{"formula": "LuCu2In", "sg": "Fm-3m, #225", "case": "on the lattice of LuAu2In", "xc": "PBE+SOC", "density of states within about 0.2 eV of the Fermi level [states/eV per atom]": 0.400, "mean Fermi velocity [10⁵ m/s]": 7.044}
{"formula": "SrHfP2", "sg": "R-3m", "case": "at 0.5 GPa", "xc": "revPBE", "density of states within about 0.2 eV of the Fermi level [states/eV per atom]": 0.133}
{"formula": "WC-type NbN", "sg": "P-6m2, #187", "xc": "r2SCAN meta-GGA", "density of states within about 0.2 eV of the Fermi level [states/eV per atom]": 0.088}
{"formula": "YInP2", "sg": "P4/mmm, #123", "xc": "DFT-LDA", "density of states within about 0.2 eV of the Fermi level [states/eV per atom]": 0.388, "mean Fermi velocity [10⁵ m/s]": 5.433}
{"formula": "ScTiCu2", "sg": "P4/mmm, #123", "case": "-3.6% biaxial strain in the (001) plane", "xc": "DFT-LDA", "density of states within about 0.2 eV of the Fermi level [states/eV per atom]": 1.263, "mean Fermi velocity [10⁵ m/s]": 2.344, "spin polarisation near the Fermi level [%]": 4.95, "largest spin moment on one atom [μB]": 0.277}
{"formula": "Ti3CoPd2Ge3", "sg": "Amm2, #38", "xc": "optB88-vdW", "density of states within about 0.2 eV of the Fermi level [states/eV per atom]": 0.789}
{"formula": "Pt3Ni3Pb2", "sg": "P-4m2", "xc": "DFT (PBEsol)", "remark": "doubtful", "density of states within about 0.2 eV of the Fermi level [states/eV per atom]": 0.379}
{"formula": "BaAl4", "sg": "I4/mmm, #139", "case": "at 4 GPa", "xc": "optB86b-vdW", "density of states within about 0.2 eV of the Fermi level [states/eV per atom]": 0.257}
{"formula": "PtPdSi2", "sg": "Pmn21, #31", "case": "+0.5% uniaxial strain along [100]", "xc": "DFT (PBEsol)", "density of states within about 0.2 eV of the Fermi level [states/eV per atom]": 0.249, "energy relative to the unstrained cell [meV/atom]": 0.092, "uniaxial stress, positive in tension [GPa]": 0.620}
{"formula": "CsCl-type VMn", "xc": "TPSS", "remark": "doubtful", "density of states within about 0.2 eV of the Fermi level [states/eV per atom]": 0.315}
{"formula": "Sc3NTe3", "sg": "P-62m, #189", "xc": "DFT (PBEsol)", "density of states within about 0.2 eV of the Fermi level [states/eV per atom]": 0.120}
{"formula": "RuCoPdSi6", "sg": "I4mm, #107", "case": "+3.6% biaxial strain in the (110) plane, other dimensions held", "xc": "DFT (PBE)", "density of states within about 0.2 eV of the Fermi level [states/eV per atom]": 0.439, "energy relative to the unstrained cell [meV/atom]": 35.23, "mean in-plane stress, positive in tension [GPa]": 9.872}